{"formula": "cubic BaF2(110)/cubic KCl(100) stack, lattice match 3", "xc": "r2SCAN+rVV10", "work of separation per unit area [J/m^2]": 0.292, "shortest interatomic distance across the interface [Å]": 2.68, "interface dipole [eV]": -0.0103}
{"formula": "cubic NaF(100)/tetragonal Sr2TiO4(001) stack", "xc": "r2SCAN+rVV10", "work of separation per unit area [J/m^2]": 0.491, "shortest interatomic distance across the interface [Å]": 2.39, "interface dipole [eV]": -0.260}
{"formula": "fcc Au(100)/monoclinic HfO2(11-1) stack, lattice match 2", "xc": "r2SCAN+rVV10", "remark": "this method failed a lab check: work of separation", "work of separation per unit area [J/m^2]": 0.866}
{"formula": "cubic NaCl(100)/orthorhombic Bi2GeO5(110) stack, lattice match 2", "xc": "r2SCAN+rVV10", "work of separation per unit area [J/m^2]": 0.312, "shortest interatomic distance across the interface [Å]": 2.27, "interface dipole [eV]": 0.686}
{"formula": "cubic BaNbO3(100)/β-Mo2N(001) stack", "xc": "r2SCAN+rVV10", "work of separation per unit area [J/m^2]": 4.16, "shortest interatomic distance across the interface [Å]": 2.08, "ΔΦ (BaNbO3 relative to Mo2N) [eV]": -1.02}
{"formula": "cubic NaBr(110)/orthorhombic InVO4(001) stack", "xc": "r2SCAN+rVV10", "work of separation per unit area [J/m^2]": 0.738, "shortest interatomic distance across the interface [Å]": 2.25, "interface dipole [eV]": -0.00546}
{"formula": "zinc-blende ZnTe(110)/monoclinic NdSe2(100) stack, lattice match 2", "xc": "r2SCAN+rVV10", "work of separation per unit area [J/m^2]": 0.559, "shortest interatomic distance across the interface [Å]": 2.56, "interface dipole [eV]": 0.237}
{"formula": "β-Ta2N(10-10)/hexagonal AlN(11-20) stack", "xc": "r2SCAN+rVV10", "remark": "this method failed a lab check: work of separation", "work of separation per unit area [J/m^2]": 3.77}